DFT results

Calculations on KYNi3As3O [P4/mmm] with r²SCAN yield a total magnetic moment per atom of 0.0 μB/atom.
Calculations on KMn4As3 [P4/mmm] with r2SCAN+rVV10 yield a total magnetic moment per atom of 0.0 μB/atom.